DFT results

[r²SCAN] KNbTe2 (P63/mmc): calculated E_gap = 0.8 eV
[r2SCAN+rVV10] PbAu2S2 (P2_1/c): volume = 24 A^3/atom
[PBEsol] ordered Sr0.5Ca0.5NbO3 (R3): formation energy = -2.7 eV per atom
[r²SCAN] Ca2NBr (R-3m): formation energy = -1.6 eV per atom